Computed values

r2SCAN meta-GGA run on scandium molybdenum silicide Sc2Mo4Si5 [Ibam] finished: R(450 nm) = 51 %, R(550 nm) = 52 %, R(633 nm) = 52 %, R(650 nm) = 51 %